Calculated properties

ordered Sn0.125Ge0.875 (#215), 119Sn Mössbauer spectroscopy by r2SCAN meta-GGA -> chemical isomer shift of tin relative to SnO2 or CaSnO3 1.81 mm/s, quadrupole splitting (QS) at the Sn site 0.00 mm/s